## amorphous HfO2 surface with OH groups at a density of 6.7 nm⁻², following the adsorption step Ru(PhEt)(Et-chd) + O-H* → O-Ru(PhEt)(Et-chd·H)*, reaction Ru(PhEt)(Et-chd·H)* + H2 → Ru(Et-chd·H)(H2)* + PhEt (with further changes of bonds), 1.19 nm² periodic slab, gas held at 10 Pa
transition-state theory on HSE06-D3(BJ)//r²SCAN+rVV10 results
remark: not checked against measurements; a lower path may exist; one patch of a glass that a learned potential made; other bonds change too; the precursor's own reaction is doubtful; the saddle covers only part of the step; with estimated vibrations
log10 of the site-normalised net rate (s⁻¹) at 150 °C, parallel reactions not considered: -11.0
log10 of the site-normalised net rate (s⁻¹) at 250 °C, parallel reactions not considered: -8.3
log10 of the site-normalised net rate (s⁻¹) at 350 °C, parallel reactions not considered: -6.5
log10 of the site-normalised net rate (s⁻¹) at 450 °C, parallel reactions not considered: -5.2